DFT results

[DFT (PBEsol)] PdAgF₄ in P2₁/c, neutral Pd self-interstitial, vs. pure elements, 24 atoms/cell: formation energy = 1.82 eV
[MACE-MPA-0 (machine-learned potential)] ZrGaAl₂ in P4/mmm, neutral Zr self-interstitial, vs. pure elements, 32 atoms/cell: formation energy = 3.09 eV
[r2SCAN meta-GGA] Mg₅CuNi₂O₈ in P4/mmm, neutral Mg antisite on the Ni site (site 2 of 2), vs. pure elements, 32 atoms/cell (remark: doubtful): formation energy = -3.84 eV
[AM05] InGa3P3As in Amm2, neutral H interstitial, 32-atom cell, from the pure elements (remark: doubtful: it includes the strain energy of another functional's geometry): formation energy = 1.67 eV